Simulation summary

When Hf3Rh4In (R-3m, rhombohedral) is calculated with DFT-PBEsol, the density of states within about 0.4 eV of the Fermi level is 0.709 states/eV per atom.